Computed values

We ran DFT-HSE06 on a (100)-oriented surface of LiCl$_{2}$ (lithium chloride) (P$\bar{1}$) (film 14.0 angstroms in thickness) and found that its ionization potential is 8.1 eV.
We ran DFT-HSE06 on the CrGeO$_{4}$ (110) surface (I4$_{1}$md) (film 4.4 angstroms in thickness) and found that its ionization potential is 8.4 eV.
We ran DFT-r2SCAN on the (110) surface of YbVO4 (I41/amd) (9.9 Å film) (remark: doubtful; 4f levels left out) and found that its ionization potential is 8.0 eV.
We ran r2SCAN+SOC on a (101)-oriented surface of magnesium indium selenide (MgIn$_{2}$Se$_{4}$) (I$\bar{4}$2m) (film 5.2 angstroms in thickness) and found that its ionization potential is 6.5 eV.